First-principles data

DFT-r2SCAN predicts that InSr$_4$Zn (P4/mmm) (uniaxial [001] strain of +1.2%) has an a-axis lattice constant of 3.998 Å, a lattice parameter c of 14.74 Å, a mass density of 3.740 g/cm3, an avg. NN distance r$_{NN}$ of 3.436 Å, a shortest Zn–neighbor distance in the first coordination shell of 3.382 Å and a largest Zn–ligand distance in the first coordination shell of 3.382 Å.
DFT-r2SCAN predicts that Nb$_2$O$_5$ (C2/m) (uniaxial [001] strain of +2%) (remark: without LO-TO splitting) has an ω$_{max}$(Γ) of 967 cm-1. When unstrained Nb2O5 (N, C2/m) is measured, the highest zone-centre phonon is 995 cm⁻¹ (298 K).